Calculated properties

InGaZnO4 (amorphous), Ga atom (neighbours O at 1.86, 1.92, 1.96 and 1.98 Å; nearest metal Zn at 2.71 Å; 1.91 Å from the defect) with the most spin in its sphere at an O vacancy (charge +1; the missing O was bonded to 1 In, 1 Ga and 2 Zn; nearest metals Zn at 1.6 Å, Ga at 1.9 Å, Zn at 2.3 Å, In at 3.0 Å and Ga at 3.2 Å) by r²SCAN (remark: a learned potential made the glass; the structure isn't a minimum in HSE06; this form is never the stable one in HSE06) -> integrated s spin density within the atom's PAW sphere 0.059 electrons, α minus β p-electron population in the atom's PAW sphere 0.078 electrons, d-orbital spin population in the atom's PAW sphere 0.014 electrons
Cl/TiN(100) with 5.6 Cl atoms nm⁻² adsorbed on the originally clean surface, removal of one surface atom as TiCl4(g), 0.71 nm² slab cell by RPBE//r²SCAN+rVV10 (remark: not checked against measurements; an upper bound) -> ΔE_rem (minimum over sites found, any ligands supplied by the surface) 2.94 eV
CF3CO(a) → CF3(a) + CO(a) on the rhodium (111) surface by harmonic transition-state theory on r²SCAN+rVV10//rev-vdW-DF2 (remark: the same calculation in rev-vdW-DF2 missed its lab check on barriers; the slab's lower magnetic state isn't used) -> 200 °C forward rate constant, log10(k/s⁻¹) -1.0, 300 °C forward rate constant, log10(k/s⁻¹) 1.5, 400 °C forward rate constant, log10(k/s⁻¹) 3.3, log10(k_rev/s⁻¹) at 300 °C, per site at unit coverages -8.1
HBr adsorbed on bare θ-TaN(0001), ending in Ta, molecularly adsorbed at 1.12 per nm² by vdW-DF2 (remark: the same calculation in r2SCAN+rVV10 missed its lab check; the surface is metastable, as it has a lower form; at best metastable, as a reacted form is lower in r2SCAN+rVV10) -> E_slab+ads − E_slab − E_ads,free -0.22 eV
the reaction Al(CH3)Cl2* → Al(CH3)Cl* + Cl* on Al-terminated RuAl(100) by r²SCAN+rVV10//rev-vdW-DF2 (remark: this method puts whole depositions too far uphill) -> ΔEr (each adsorbed species calculated separately) 0.62 eV
amorphous ternary oxide containing indium and gallium in a mole ratio of 2 to 1, O atom (bonded to 2 In and 2 Ga; 3.76 Å from the defect) at interstitial H (charge -1; as H on metal; nearest metals In at 1.8 Å, In at 2.2 Å, Ga at 2.3 Å, In at 2.6 Å and Ga at 3.5 Å) by HSE06 on r²SCAN geometries (remark: such values missed their lab check; a learned potential made the glass; usually not the lowest form at this charge; the sign means little, as η is near 1) -> ¹⁷O quadrupole coupling C_Q (eQV_zz/h) 3.37 MHz
isolated neutral Ir–Au atom pair, lowest-energy state found, classical scattering from the repulsive branch, as a function of c.m. collision energy by scalar-relativistic LDA (remark: not checked against measurements) -> momentum transfer cross-section σmt at a collision energy of 100 eV 5.55 Å², momentum transfer cross-section σmt at a collision energy of 300 eV 3.76 Å², momentum transfer cross-section σmt at a collision energy of 1000 eV 2.27 Å², momentum transfer cross-section σmt at a collision energy of 3000 eV 1.34 Å²
dissociation of adsorbed Si2H6 into 2 adsorbed SiH3 on Mo(110) at a Si precoverage of 10.7 nm⁻², slab cell with a surface area of 1.12 nm² by RPBE//rev-vdW-DF2 (remark: the reactant is unbound in this method, so this means little) -> activation energy (Ea) relative to the adsorbed reactant state 0.86 eV
β-Si3N4(0001) surface with 6.0 NH2 and 6.0 NH groups per nm², etch step (*N)2(*NH)Si(NH2) + SF4(g) → (*N)2(*NH)SiF + SF3(NH2)(g) (SF4 replacing NH2), 1.50 nm² slab cell by ωB97M-V//r²SCAN+rVV10 (remark: r2SCAN+rVV10 missed its lab check on barriers) -> intrinsic activation energy (relative to the adsorbed reactant) 1.43 eV, energy of the transition state relative to the isolated reactants 0.97 eV, Ea,rev (from the adsorbed products) 3.12 eV
In-Ga-Zn oxide (amorphous, 2:3:1 metal atomic ratio), O atom (bonded to 3 In; 3.07 Å from the defect) at an O vacancy holding one H (charge -1; as H on metal; the missing O was bonded to 1 In and 2 Ga; nearest metals Ga at 1.6 Å, Ga at 2.2 Å, In at 2.5 Å, Ga at 2.7 Å and Ga at 3.5 Å) by r²SCAN (remark: such values missed their lab check; a learned potential made the glass; it may ionize in a larger cell; metals trap two of the electrons, and in HSE06 such forms are almost never as stable as charge +1) -> ¹⁷O quadrupole coupling C_Q (eQV_zz/h) 3.02 MHz, electric field gradient asymmetry parameter 0.31
In-Ga-Zn oxide (amorphous, 5:1:6 metal atomic ratio), O vacancy (charge +1; the missing O was bonded to 2 In, 1 Ga and 1 Zn; nearest metals Ga at 1.8 Å, In at 2.0 Å, Zn at 2.4 Å, In at 2.7 Å and In at 3.6 Å) by HSE06 on r²SCAN geometries (remark: not checked against measurements; a learned potential made the glass; this form is never the stable one in HSE06) -> second-moment width √M2 of the full In, Ga and H ESR hyperfine envelope 90.5 mT, RMS field spread σB of the whole In, Ga and H EPR hyperfine pattern about its center of gravity (largest single-nucleus contribution excluded) 48.0 mT, unpaired-spin participation ratio relative to the cell size (about 160 atoms) 0.051
O at an interstitial site in amorphous In-Ga-Zn oxide (In:Ga:Zn = 3:1:2 at. ratio), site whose relaxed q = 0 state is a peroxy group, bonds in Å: first O to Ga 1.89 and In 2.25, second O to In 2.29 and 2.31 by HSE06 (remark: a learned potential made the glass; not checked against measurements, and a related check on crystals missed; one site in one model) -> trap level Et − Ev (0/2-) 1.42 eV
gas-phase dissociation Htriaz⁺ (rearranged) → triaz + H⁺, parent molecule: 1,3-diisopropyltriazene, triaz: the neutral radical of the 1,3-diisopropyltriazenido ligand by ωB97M-V//ωB97X-D3(BJ) (remark: not checked against measurements; the ion is at best metastable) -> D(0 K) 9.96 eV
gas-phase GeBr3I fragmenting into GeBr2I and atomic bromine by r²SCAN-D4//ωB97X-D3(BJ) (remark: not checked against measurements) -> bond dissociation energy (BDE) at 0 K 2.93 eV
aqueous cleavage of the Si-N bond of Si(OH)3-NH2 (a cluster model of silicon nitride) by NH2OH (by its O), 3 added explicit waters, c(etchant) = 1 mol/L, associative path instead of the lowest path located by LC-ωPBE-D3(BJ)/SMD//B3LYP-D4 (remark: this method missed its lab check; ωB97M-V's Si-N barriers are far below those from measured etch rates) -> activation free energy at 25 °C (largest rise from the reactants or any earlier minimum) 57.9 kJ/mol
the aqueous cleavage of the Ge-O bond of GeCl3-OGeH3 (a cluster model of GeO2) by H2O2 (keeping its O-O bond), 3 further explicit waters, etchant at 1 mol/L, associative path by r²SCAN-D4/SMD//B3LYP-D4 (remark: this method missed its lab check) -> Gibbs free energy change from the separated reactants to the product complex at 25 °C 24.5 kJ/mol
W (tungsten), substitutional In by r²SCAN (remark: the same calculation in PBEsol missed its lab check) -> V_rel 3.5 Å3, dE_f/dε for biaxial strain in the (110) plane, tension positive -84 meV/%, dE_f/dε (uniaxial stress ∥ [100], tensile ε > 0) -33 meV/%
zinc-blende GeSi, substitutional Ca impurity at the Si site by DD-RSH-CAM -> maximum stable charge state 1 e, lowest stable charge state -2 e
electron-attachment-induced cleavage of vapor-phase TiH3Cl into neutral TiH3 and the atomic chlorine anion by CCSD(T)//ωB97X-D3(BJ) (remark: not checked against measurements) -> thermodynamic threshold energy at 0 K 1.04 eV
hcp rhenium by RPBE + Boltzmann transport (remark: the phonons aren't converged; the lattice has imaginary phonons at 295 K in one or more functionals) -> ρph along the a axis at 373 K 21.5 micro-ohm cm, electrical resistivity due to phonon scattering at 373 K, current along c 15.0 micro-ohm cm, ρph,avg at 373 K (average over directions) 18.8 micro-ohm cm
Cu (copper) (Fm-3m), V_Cu–V_Cu divacancy by r²SCAN (remark: this method missed its lab check on diffusion in compounds, but not in pure metals) -> formation energy 2.27 eV
AlAs (aluminum arsenide), Si at an interstitial site, chemical potentials referenced to the elemental phases by HSE06 (remark: a lower state may be missing; the guest may have taken a host atom's site; not checked against measurements) -> formation energy in the +4 charge state with the Fermi level at the valence band maximum 1.52 eV, formation energy in the -2 charge state with the Fermi level at the valence band maximum 8.34 eV
non-crystalline HfO2 with 6.7 surface OH groups per square nanometer, reaction O-H* + MoCl5 → O-MoCl4* + HCl, in-plane cell area 1.19 nm² by HSE06-D3(BJ)//r²SCAN+rVV10 (remark: not checked against measurements; one patch of a glass that a learned potential made; other bonds change too) -> reaction energy from the separated reactants to the adsorbed products -2.58 eV, energy of the separated products relative to the separated reactants -1.96 eV, energy cost of desorbing the volatile by-product 0.62 eV
Na on pristine free-standing 1L h-BN (single atom), relaxed adsorption geometry by r²SCAN+rVV10 (remark: this method missed its lab check) -> distance from the sheet's mid-plane 3.68 Å
2H-tungsten disulfide (P6_3/mmc), substitutional Fe impurity at the W site by DD-RSH-CAM (remark: less sure for a partly filled d or f shell; a charge may not be stable; this method missed its lab check) -> trap level Et − Ev (2-/4-) 1.48 eV, trap depth Ec − Et (2-/4-) 0.14 eV
gaseous GaH3(py), name: trihydrido(pyridine)gallium by CCSD(T)//ωB97X-D3(BJ) (remark: not checked against measurements) -> VIE 9.57 eV, adiabatic ionization potential 8.51 eV, vertical first electron affinity 0.16 eV, EA_ad 0.61 eV, vertical detachment energy (VDE) of the anion 0.78 eV
one Cu interstitial in carbon-doped oxide (SiCOH) with a methyl-to-Si ratio of 1/3, midgap Fermi level by r²SCAN+rVV10 on r²SCAN geometries (remark: not checked against measurements; the glass is a bond-switching model) -> lowest-energy charge state 1 e
amorphous ternary oxide containing gallium and zinc in a mole ratio of 1 to 1, H atom (neighbours Ga at 1.60 Å (which has 3 O), Zn at 2.03 Å (4 O); nearest O at 2.52 and 2.71 Å) at an O vacancy holding one H (charge 0; as H on metal; the missing O was bonded to 2 Ga and 1 Zn; nearest metals Zn at 1.9 Å, Ga at 1.9 Å, Ga at 2.3 Å, Zn at 3.3 Å and Ga at 3.3 Å) by LAK on r²SCAN geometries (remark: a learned potential made the glass; this form is never the stable one in HSE06) -> integrated s spin density within the atom's PAW sphere 0.003 electrons
Si cluster model SiH(SiH3)2-H undergoing Si-H oxidation by aqueous HO2⁻, microsolvated by 3 additional H2O, c(etchant) = 1 mol/L, oxidation in multiple steps by r²SCAN-D4/SMD//B3LYP-D4 (remark: this method missed its lab check) -> free energy of the pre-reaction complex with respect to the isolated reactants at 25 °C 26.4 kJ/mol, Gibbs energy of activation Δ‡G for TS1 measured from the isolated reactants (formation of the Si-O bond, 25 °C) 30.1 kJ/mol, G_rel of the intermediate (adduct, 25 °C, separated reactants as reference) 20.1 kJ/mol, second transition-state free energy at 25 °C for oxygen–hydrogen bond formation with hydrogen transfer and cleavage of the Si–H and O–O bonds, referenced to infinitely separated reactants 38.6 kJ/mol, Gibbs free energy change from the separated reactants to the product complex at 25 °C -411.4 kJ/mol
4H-silicon carbide, C-on-Si antisite defect adjacent to a substitutional O impurity at the C site, 4H polytype, charge +2, on the Si site with 4 C at 1.88 to 1.89 Å and the C site with 4 Si at 1.88 to 1.90 Å, atom: Si with 1 O at 1.84 Å and 3 C at 1.84 to 1.86 Å, 1.8 Å from the defect by r²SCAN -> ground-state Bader charge of Si 2.81 e, Bader charge difference Δq of Si (defective minus pristine crystal) 0.07 e
MgO (magnesium oxide), Al at an interstitial site, at the energy minimum of the migration path by r²SCAN (remark: not checked against measurements) -> relaxation volume ΔV_rel of the +3 charge state, Fermi energy at the valence band edge 28.0 Å3, V_rel (q = +3, EF = CBM) 57.4 Å3
Lu-substituted m-phase HfO2 (P21/c) with a Lu cation fraction of 6.25% and a compensating O-vacancy fraction of 1.56%, unstressed, disorder represented by a single Hf30Lu2O63 quasirandom cell by r²SCAN (remark: not checked against measurements) -> ΔE vs. Pca2_1 -55.4 meV per formula unit